low-density amorphous InGaZnO₄ (5.53 g/cm³), O atom (bonded to 2 In, 1 Ga and 1 Zn; to 1 In, 1 Ga and 1 Zn without the defect; 2.55 Å from the defect) at an O vacancy (charge +2; the missing O was bonded to 1 In, 1 Ga and 2 Zn; nearest metals Ga at 2.4 Å, In at 2.5 Å, Zn at 2.5 Å, Zn at 2.8 Å and Ga at 3.2 Å) by HSE06 on r2SCAN geometries (remark: such values missed their lab check; a learned potential made the glass) => ¹⁷O quadrupole coupling C_Q (eQV_zz/h) -3.03 MHz
(110) face of bare molybdenum, ordered monolayer of the thiol C12H26S (R-SH → RS* + ½ H2, R = dodecyl), 2-molecule cell, 4.09 molecules/nm² by BEEF-vdW on rev-vdW-DF2 geometries (remark: this kind of calculation missed its lab check; such changes were mostly too negative) => work function shift relative to the uncoated surface -1.79 eV
(101) surface of α-cristobalite SiO₂ with a single-silanol density of 4.9 nm⁻², N atom (in C9H16HfN2; bonded to 2 C and Hf) of the adsorbed product of the step O-Hf(C5H5)(NMe2)2* + H → O-Hf(C5H5)(NMe2)(NMeCH2)* + H2 (earlier: HfCp(NMe2)3 binds at O-H and loses NMe2 as HNMe2), coverage 0.61 × 10¹⁴ cm⁻² by HSE06 ΔSCF on r2SCAN+rVV10 geometries (remark: not checked against measurements; the product may have lower forms) => N 1s core-level shift (CLS) from the N site with 2 C and one Hf as bonded neighbors in gas-phase Hf(C5H5)(NMe2)3 1.02 eV
Cl-covered RuAl(110) at a coverage of 12.0 Cl atoms/nm², starting from the clean surface, removal of one surface atom as RuCl4(g), simulation cell with a 1.00 nm² cross-section parallel to the surface by r2SCAN+rVV10 (remark: not checked against measurements; a rebuilt layer, which a real surface needn't reach; an upper bound; r2SCAN+rVV10's magnetism here may be an artefact) => lowest removal energy found among the sites, with any ligands supplied by the surface 6.17 eV
OH-terminated amorphous HfO₂ (6.7 OH nm⁻²), reaction O-H* + MoCl5 → O-MoCl4* + HCl at a full inhibitor layer of (dimethylamino)trimethylsilane (bound by SiMe3(NMe2) + H* → SiC3H9* + C2H7N; 2.5 per nm²), cell footprint 1.19 nm² by rev-vdW-DF2//r2SCAN+rVV10 (remark: not checked against measurements; from a constrained structure, not a true saddle; one patch of a glass that a learned potential made) => ΔETS (vs. separated reactants) 0.11 eV, energy barrier with respect to the adsorbed state 0.71 eV, ΔETS, inhibited minus uninhibited surface, each at its best site 1.74 eV
isolated neutral He–S atom pair, lowest electronic state found, relative to the separated-atom limit by scalar-relativistic MP2 (remark: not checked against measurements) => pair potential V(r) at r = 2 Å 0.585 eV, pair potential V(r) at r = 2.2 Å 0.288 eV, pair potential V(r) at r = 2.4 Å 0.136 eV, pair potential V(r) at r = 2.6 Å 0.060 eV, pair potential V(r) at r = 2.8 Å 0.023 eV
amorphous indium zinc oxide with an atomic In:Zn ratio of 1:5, In atom (bonded to 5 O at 2.09 to 2.22 Å), sample 2, generated by quenching, no defect introduced by r²SCAN (remark: such values missed their lab check, which had only other elements; a learned potential made the glass) => ¹¹⁵In quadrupolar coupling constant C_Q 127 MHz, η (EFG) 0.44
near-interface carbon interstitial in SiO₂/4H-SiC(112̄0), interface 1, 2.2 Å inside the a-SiO₂, the +2 charge state binding to 1 O and 1 Si, the -2 state to 1 O and 2 Si by HISS (remark: one site in one model; includes a wider rearrangement of the stack; the defect moves or rebonds away from this site; the same calculation in HSE06 missed its lab check) => Fermi level above the 4H-SiC VBM at which charge states +2 and +1 have equal formation energy 0.01 eV
a-InGaZnO (In:Ga:Zn = 1:3:6), O atom (bonded to 1 In and 2 Zn; to 1 In and 3 Zn without the defect; 3.58 Å from the defect) at an O vacancy (charge 0; the missing O was bonded to 1 Ga and 3 Zn; nearest metals Zn at 1.5 Å, Zn at 1.6 Å, Zn at 1.9 Å, Ga at 2.6 Å and Zn at 3.1 Å) by r²SCAN (remark: such values missed their lab check; a learned potential made the glass; includes a lasting rearrangement of the glass) => ¹⁷O quadrupole coupling C_Q (eQV_zz/h) 4.12 MHz, η (EFG) 0.61
isolated neutral Li–Br atom pair, lowest electronic state found, relative to the separated-atom limit by scalar-relativistic r2SCAN (remark: not checked against measurements) => pair potential V(r) at r = 0.35 Å 637.9 eV, pair potential V(r) at r = 0.4 Å 470.3 eV, pair potential V(r) at r = 0.45 Å 350.6 eV, pair potential V(r) at r = 0.5 Å 262.5 eV, pair potential V(r) at r = 0.6 Å 150.8 eV, pair potential V(r) at r = 0.7 Å 91.27 eV
gaseous SnF4(NCMe), NCMe: acetonitrile by PBE0-D3(BJ) => magnitude of the dipole moment 9.75 D, E(HOMO) -10.66 eV, calculated HOMO-LUMO energy gap 8.85 eV, E_ZPVE 144.6 kJ/mol, S°(298 K) 437 J/(mol K), calculated harmonic wavenumber of the strongest IR absorption band 659 cm-1
polar orthorhombic Hf₀.₅Zr₀.₅O₂ (space group 29) with a cation-site Ge fraction of 6.25%, zero pressure, single Hf₁₅Zr₁₅Ge₂O₆₄ SQS realization, uniform (no nucleation or domain walls) switching via Pbcm with through-plane O displacement past the cations by r2SCAN+rVV10 => mean anion travel with respect to the cation sublattice 0.788 Å, anion effective charge Z_eff averaged over its displacement -2.04 e
Si(100)-(2×1):H with H–Si–Si–H dimers, N atom (in C4H13N2Si; bonded to 2 C and Si; one of 2 alike) of the adsorbed product of the step Si-H* + SiH(NMe2)3 → Si-SiH(NMe2)2* + HNMe2, coverage 0.85 × 10¹⁴ cm⁻² by r2SCAN+rVV10 (remark: the product may have lower forms) => N-C bond distance 1.45 Å, N-Si bond distance 1.72 Å, height along the surface normal, measured from the adsorbate-free slab's topmost heavy atom 2.8 Å
gas-phase reaction ZrCp(OiPr)3 → ZrCp(OH)(OiPr)2 + propene by transition-state theory on ωB97M(2)//PBE0-D3(BJ) (remark: not checked against measurements) => base-10 logarithm of the high-pressure limiting rate constant (in s⁻¹) at 200 °C -16.3, base-10 logarithm of the high-pressure limiting rate constant (in s⁻¹) at 300 °C -11.1, base-10 logarithm of the high-pressure limiting rate constant (in s⁻¹) at 400 °C -7.5
A15 Nb3Pt (Pm-3n), r2SCAN structure by HSE06 + Boltzmann transport with a constant mean free path (remark: the same calculation in r2SCAN missed its lab check; the lattice has imaginary phonons at 295 K in one or more functionals; the mean Hall coefficient's sign depends on the scattering that is assumed) => ordinary Hall coefficient R0 in the weak-field limit at 295 K (negative for electron-like carriers) -0.055 ×10⁻¹⁰ m³/C
CW (P6̄m2), freestanding 4.97 nm thick membrane with (0001) surface orientation, made, 35 atomic planes, both outermost planes W, [11̄00] transport at 300 K by r²SCAN (remark: not checked against measurements) => Sharvin conductance per unit width 18.4 G₀/nm, specific ballistic conductance Gb/A 0.287 ×10¹⁵ S/m², ballistic conductance per unit area relative to bulk 1.09, conductivity ratio σ/σ_bulk assuming equal, constant relaxation times 1.06
gaseous ZnCl(OiPr), name: chloro(isopropoxo)zinc by binary-encounter-Bethe (BEB) theory on Hartree-Fock orbitals with an ωB97M-V threshold (remark: not checked against measurements) => total electron-impact ionization cross section Q_ion(70 eV) 14.6 Å², total electron-impact ionization cross section Q_ion(100 eV) 14.5 Å², total electron-impact ionization cross section Q_ion(200 eV) 12.0 Å², total electron-impact ionization cross section Q_ion(500 eV) 7.43 Å², total electron-impact ionization cross section Q_ion(1000 eV) 4.64 Å²
gas-phase ion-pair formation e⁻ + SiH3(CH2SiMe3) → SiH3⁻ + CH2SiMe3⁺ (rearranged) + e⁻ by PBE0-D3(BJ)//ωB97X-D3(BJ) (remark: not checked against measurements) => thermodynamic energy threshold E_thr at 0 K 8.70 eV
bare ruthenium(0001), reaction [C6H5N]H* + HfCpCl3 → [C6H5N]Hf(C5H5)Cl2* + HCl (HfCpCl3 = trichloro(cyclopentadienyl)hafnium) at a full inhibitor layer of aniline (bound by aniline → C6H6N* + ½ H2; 1.9 per nm²), cell footprint 1.57 nm² by optB88-vdW//r2SCAN+rVV10 (remark: not checked against measurements; other bonds change too) => reaction energy between isolated reactants and isolated products -0.74 eV
the aqueous reaction H2O + Zr(OH)3(OHf(OH)3) → Hf(OH)4 + Zr(OH)4, undissociated molecules at 1 mol/L in pure water, no explicit solvent by r2SCAN-D4/SMD//B3LYP-D4 (remark: checked against only a few measurements) => ΔG of reaction (25 °C) 5.6 kJ/mol
otherwise H-terminated Si(110), reaction F* + H* → HF(g) (recombinative desorption) at two bonded surface atoms (Ge-F and Ge-H), cell cross-section 1.25 nm² parallel to the surface by r2SCAN+rVV10 => R(F-H) in the transition-state geometry, new bond 1.24 Å, transition-state interatomic distance of the Ge–H bond broken in the reaction 1.81 Å, transition-state interatomic distance of the Ge–F bond broken in the reaction 2.02 Å, lower-bound estimate of the transition structure's imaginary frequency 1136 cm-1
the reaction Rh(cyclo[CH2CH2CHCHCH2CHCHCH])* → Rh* + cyclo[CH2CH2CHCHCH2CHCHCH]* on Rh(211) by optB88-vdW//rev-vdW-DF2 (remark: the same calculation in rev-vdW-DF2 missed its lab check; the barrier may be too low, as DFT didn't follow the whole path; DFT didn't follow the whole path) => activation barrier relative to the adsorbed reactant 0.77 eV
O interstitial in amorphous Ga-Zn-O (Ga:Zn = 2:1), at a site where it rests at charge 0 as a peroxide ion, with O bonded to Ga at 1.92 Å, Zn at 1.96 Å, and O bonded to Ga at 1.87 Å, Fermi level at the conduction band minimum, against ½O2 by HSE06 (remark: a learned potential made the glass; not checked against measurements, and a related check on crystals missed; one site in one model) => ΔEf (charge 0) 1.28 eV, ΔEf (charge -2) -2.41 eV
gas-phase dissociative electron attachment e⁻ + MoO(OMe)2 → Mo(OMe)2 + O⁻ by B2GP-PLYP-D3(BJ)//ωB97X-D3(BJ) (remark: not checked against measurements; a ground state's spin is unsure) => thermodynamic energy threshold E_thr at 0 K 5.63 eV
wz-GaN alloyed with P at an anion fraction of 4.17%, unstrained single-domain Ga₄₈P₂N₄₆ supercell by LDA (remark: the same calculation in r2SCAN+rVV10 missed its lab check) => d33 piezoelectric coefficient 2.7 pm/V, d31 piezoelectric coefficient -1.4 pm/V, d15 piezoelectric coefficient -3.2 pm/V, d33,f of a substrate-clamped film along the c axis 1.99 pm/V
6-cation-layer free-standing (101̄0) slab of hexagonal wurtzite ZnO (P63mc), 2×1 cell, with 2 × (O replaced by 2 F) on each face per 34 Å² cell by r2SCAN+rVV10 (remark: not checked against measurements) => longitudinal surface stress along the 6.46 Å edge of the surface cell (negative if compressive) 1.34 N/m, surface stress σs perpendicular to the 6.46 Å cell vector (negative if compressive) 0.45 N/m, absolute off-diagonal component of the surface stress tensor, with one axis along the 6.46 Å cell edge 0.00 N/m
amorphous Si₃₆N₂₂C₂₈H₅₄ (SiCN:H, [H] = 39 at.%), one H2 molecule, lowest-energy site in one cell, centered 2.4 Å from the nearest atom of the pristine glass, shortest H–H contact 2.39 Å by rev-vdW-DF2 on r2SCAN+rVV10 geometries (remark: not checked against measurements; the glass is a bond-switching model) => solution energy (relative to the free gas, negative if bound) -0.14 eV
the gas-phase reaction GeF3(OH) → GeF3 + OH by ωB97M-V//PBE0-D3(BJ) (remark: not checked against measurements) => bond dissociation enthalpy, ΔH_298 424.9 kJ/mol, ΔrG (298 K, 1 bar) 381 kJ/mol, ΔrG (500 K, 1 bar) 351 kJ/mol, ΔrG (700 K, 1 bar) 321 kJ/mol
atomic Br adsorbate on the Al₃Ta(110) surface with Al termination by rev-vdW-DF2 => ΔZPE_ads 0.02 eV, q_ads (Bader) -0.81 e, work function change upon adsorption at one adsorbate per 1.4 nm² 0.28 eV, wavenumber of the stiffest harmonic adsorbate mode 139 cm-1
amorphous Si₄₆N₃₂C₂₆H₂₈ (SiCN:H, [H] = 21 at.%), reaction Si-H + H2O → Si-OH + H2 of one molecule with one Si-H bond, at one 1.46 Å bond picked as typical, with the attacked Si bonded to 1 H and 3 N, and the leaving H to 1 Si, in the product by r2SCAN+rVV10 (remark: the glass is a bond-switching model) => Bader charge on the attacked Si atom 3.12 e, Bader charge of the molecule-derived O -1.49 e
bare (0001) surface of α-Al₂O₃, C atom (bonded to 3 H and C; one of 2 alike) of intact adsorbed AlMe2(OiPr), coverage 0.73 × 10¹⁴ cm⁻² by PBEsol ΔSCF on r2SCAN+rVV10 geometries (remark: its lab check passed, but had no case like this; at best metastable, as a reacted form is lower) => C 1s binding energy (referenced to the vacuum level of the adsorbate-free surface, calibrated to one measured line) 290.02 eV
clean GaN(0001) surface with gallium adatoms in a (2×2) arrangement, reaction HCl(g) → Cl* + H* (dissociative adsorption; Cl goes to the Ga adatom and H to the Ga rest atom) at an adatom and the nearest rest atom (bare Ga and bare Ga), cell cross-section 1.05 nm² parallel to the surface by r2SCAN+rVV10 => Cl–Ga distance for the bond formed in the reaction, in the product 2.15 Å, H–Ga distance for the bond formed in the reaction, in the product 1.64 Å